Computed values

Crystal & System & Theory & Remark & Distance from the Si atom to its nearest neighbour, O (charge 0) [Å] & Displacement of the Si atom from the lattice site (charge 0) [Å] \\
\hline
normal spinel MgAl$_2$O$_4$ & Si incorporated on the Al sublattice & DFT-r2SCAN & this charge state isn't settled & 1.77 & 0.10 \\